PBEsol on HSE06 geometries gives Ag incorporated on the In sublattice in bixbyite In2O3 (Ia-3) (charge -1, spin 1/2, on the In site with 6 O at a mean 2.19 Å, about C2 symmetry, nucleus: In with 6 O at 2.15 to 2.23 Å, 3.34 Å from the atom with the most spin, mean of 2 alike) (remark: the isotropic part lacks core polarization) an indium-115 isotropic HFC constant of -47.2 MHz and an anisotropic ¹¹⁵In hyperfine interaction constant b (A∥ = a + 2b) of 1.07 MHz.